First-principles data

Crystal	Symmetry	System	Functional	Remark	Result
clean Si(001)-(2×1) with a subsurface As atom under the reaction site	-	reaction BH3(g) → BH2* + H* (dissociative adsorption) at the two atoms of one dimer (bare Si and bare Si), A = 2.36 nm² per surface cell	r2SCAN+rVV10	-	zero-point correction to the activation barrier (from the adsorbed state) -0.05 eV; zero-point correction to the transition-state energy (relative to the separated reactants) 0.06 eV; zero-point correction to the adsorption energy before reaction 0.11 eV; zero-point correction to the reaction energy (from the separated reactants to the product) 0.07 eV
beta-Ga2O3	-	complex formed by a gallium vacancy and an indium-for-gallium substitution, ground-state configuration in each charge state	HSE06	not checked against measurements	relaxation volume (charge -2, Fermi level at the valence band top) 8.6 Å³; relaxation volume (charge -2, Fermi level at the conduction band bottom) -6.2 Å³
gas-phase dissociative electron attachment e⁻ + Al(nPr)Cl → Al(nPr) + Cl⁻	-	-	CCSD(T)//ωB97X-D3(BJ)	not checked against measurements	thermochemical threshold energy at 0 K 0.11 eV
CHCC(a) → CH(a) + C2(a), IrAl(110), Al/Ir termination	-	-	RPBE//rev-vdW-DF2	not checked against measurements	reaction energy (each species adsorbed separately) -0.27 eV
Ta-substituted Ir(100) (one host atom replaced in the top layer)	-	-	rev-vdW-DF2	the real surface reconstructs, unlike this one	height of Ta above the clean surface's top atoms 0.12 Å; displacement of Ta from the lattice site 0.12 Å; distance from Ta to the nearest Ir 2.70 Å; Bader charge of Ta 1.38 e; largest displacement of a host atom 0.05 Å
glassy Al2O3	-	reaction Al-O + H2 → Al-H + H-O of one molecule with one Al-O bond, bond selected as typical, Al–O distance 1.79 Å, first shell of 5 O for the attacked Al and 3 Al for the leaving O, Al–O–Al angles involving the bond 121°, 129°	transition-state theory on r2SCAN+rVV10	not checked against measurements; a learned potential made the glass; the search is unsure in glasses with a metal; includes the molecule's move from another atom, where it may react more easily; rough, as the saddle's unstable mode wasn't resolved; the attacked bond doesn't fully break; a higher saddle may lie on the way; no tunnelling or back reaction	log10 of the rate constant in s⁻¹ (once the molecule is beside the bond, 400 °C) 0.2; log10 of the rate constant in s⁻¹ (once the molecule is beside the bond, 900 °C) 5.5
reactant complex of the gas-phase reaction Si(CH3)3(N(CH3)2) + Si(OH)(CH3)(OSiH3)2 → Si(CH3)(OSiH3)2(OSi(CH3)3) + HN(CH3)2	-	singlet; second reactant: a molecular model of a silanol beside a methyl; surface modeled: a low-k organosilicate	ωB97X-D3(BJ)	-	entropy at 298 K and 1 bar relative to the separated reactants -199.4 J/(mol K); total Hirshfeld charge on the first reactant's atoms 0.14 e
Ga2S3 analogue of monolayer α-In2Se3	-	at -2% biaxial strain, in a form that is polar, but stacked as AbBaC, on the polar form's lattice	PBEsol	not checked against measurements	energy relative to the polar form 10.65 meV per 5-atom cell
dissociation of adsorbed SiClF3 into adsorbed SiClF2 and an adsorbed F atom on Si-terminated PtSi(011) (axes b < a < c)	-	-	harmonic transition-state theory on r2SCAN+rVV10//rev-vdW-DF2	the same calculation in rev-vdW-DF2 missed its lab check on barriers	log10 of the forward rate constant in s⁻¹ (200 °C) 2.3; log10 of the forward rate constant in s⁻¹ (300 °C) 4.0; log10 of the forward rate constant in s⁻¹ (400 °C) 5.2; log10 of the backward rate constant in s⁻¹ (300 °C, per site at unit coverages) -7.3; log10 of the reaction probability per collision from the gas (300 °C) -9.2
AuAl	P21/m	r²SCAN meta-GGA geometry, axes labelled c, a, b from longest to shortest	r2SCAN + SOC + Boltzmann transport with a constant mean free path	not checked against measurements	transverse orbital magnetoresistance Δρ/ρ (averaged over three axes, with field times mean free path at 100 T nm) 2.0 %; transverse orbital magnetoresistance Δρ/ρ (averaged over three axes, with field times mean free path at 1000 T nm) 46 %; longitudinal orbital magnetoresistance Δρ/ρ (averaged over three axes, with field times mean free path at 100 T nm) 0.65 %; longitudinal orbital magnetoresistance Δρ/ρ (averaged over three axes, with field times mean free path at 1000 T nm) 14 %
Σ25 (534)[11-2] symmetric tilt grain boundary in CsCl-type RhAl	-	-	PBEsol + Landauer transport	the same calculation in r2SCAN missed its lab check on pure metals' clean boundaries	specific resistance 2.84 fΩ m²; mean electron reflection probability 55.1 %; Landauer conductance per area 0.1936 ×10¹⁵ S/m²
Ruddlesden-Popper Sr2ZrO4	-	stress-free, space group P42/ncm, the ideal Ruddlesden-Popper cell's axes a ≤ b	LDA	this method missed its lab check	lattice constant a 4.106 Å; lattice constant b 4.106 Å; lattice constant c 12.280 Å; volume per formula unit 103.51 Å³